First-principles data

| Crystal | Case | Functional | Remark | Result |
|---|---|---|---|---|
| β-Si3N4(0001) with 6.0 OH and 6.0 NH per nm² | etch step (*N)2Si(OH)2 + H2O(g) → (*N)Si(OH)3 + *NH (H2O breaking the Si-N back bond; once the site has reacted with 1 H2O; the site also has a dative bond to *NH2), 1.50 nm² cell | r2SCAN+rVV10 | the surface is metastable, as it has a lower form; charges from the smooth valence density | partial charge (Bader) on the reacting nitrogen at the transition state -2.19 e; partial charge (Bader) on the reacting silicon at the transition state 3.15 e; partial charge (Bader) on the reacting oxygen at the transition state -1.43 e; partial charge (Bader) on the reacting hydrogen at the transition state 0.64 e |
| α-cristobalite SiO2(101) at a single-silanol coverage of 4.9 groups/nm² | etch step (*NH)SiF3 + HF(g) → *NH2 + SiF4(g) (HF breaking the last Si-N back bond), 1.63 nm² cell | r2SCAN+rVV10 | the reference surface relaxed to a lower form; the saddle covers only part of the step; charges from the smooth valence density | partial charge (Bader) on the reacting nitrogen at the transition state -1.86 e; partial charge (Bader) on the reacting silicon at the transition state 3.24 e; partial charge (Bader) on the reacting fluorine at the transition state -0.77 e; partial charge (Bader) on the reacting hydrogen at the transition state 0.62 e |
| otherwise unpassivated AlN(10-10) surface | reaction Mg(C5H5)2(g) + NH2* → NH(MgC5H5)* + C5H6(g) (exchange with a surface group; the two bonds swap partners) at a surface Al atom, a neighbouring N bears H, 1.23 nm² cell | r2SCAN+rVV10 | crowded by its periodic images | Bader net atomic charge on the reacting N atom, transition state -1.84 e; Bader net atomic charge on the reacting H atom, transition state 0.19 e; Bader net atomic charge on the reacting Mg atom, transition state 1.70 e |
| otherwise clean InN(10-10) | reaction In(CH3)3(g) + NH2* → NH(In(CH3)2)* + CH4(g) (exchange with a surface group; the two bonds swap partners) at a surface In atom, a neighbouring N bears H, 1.61 nm² cell | r2SCAN+rVV10 | other bonds change too; the surface rearranged as it relaxed | Bader net atomic charge on the reacting N atom, transition state -1.31 e; Bader net atomic charge on the reacting H atom, transition state 0.36 e; Bader net atomic charge on the reacting In atom, transition state 1.38 e; Bader net atomic charge on the reacting C atom, transition state -0.39 e |